[r2SCAN+rVV10, corrected for spin-orbit coupling] marcasite chromium diantimonide: ΔEf = -0.09 eV/atom
[DFT (LDA)] Ga3Co (P42/mnm, No. 136): magnetization M = 0.00 Bohr magnetons per atom